Simulation summary

formula	system	theory	remark	result
β-Si3N4(0001) with 6.0 NH2 and 6.0 NH per nm²	surface N atom (bonded to H and Si, and to Si of the adsorbate; level with the adsorbate-free surface's top heavy atom) beside the adsorbed product of the step N-H* + N-SiCl3* → (N)2SiCl2* + HCl (earlier: SiCl4 binds at N-H and loses Cl as HCl), coverage 0.67 per nm²	r2SCAN+rVV10	the product may have lower forms	bond length d(N-H) 1.01 Å; bond length d(N-Si) 1.72 Å; N–Si(ads) bond length 1.67 Å
amorphous SiO2 with 4.1 OH per nm²	N atom (in C7H20NSi, which has no bond to the surface; bonded to H, 2 C and Si; donating an H bond to O) of reacted SiMe3(NEt2) (turned into C7H20NSi (with H from the slab, with no bond to the surface)), coverage 0.69 per nm²	r2SCAN+rVV10	one small patch, and a learned potential made the glass; the surface is metastable, as it has a lower form; other products may be lower	bond length d(N-H) 1.12 Å; min. N-C bond distance 1.49 Å; longest N-C bond distance 1.50 Å; bond length d(N-Si) 1.85 Å; donated H-bond length (H···O) 1.44 Å; perpendicular height above the outermost heavy atom of the adsorbate-free substrate 1.4 Å